Computed values

formula & system & method & remark & energy relative to the rock-salt phase [meV per formula unit] \\
\hline
wurtzite MgO with 5 Be for Mg in 16 formula units & a single unstressed quasi-random cell & r2SCAN+rVV10 & not checked against measurements; the wurtzite cell's phonons weren't tested & 18.4 \\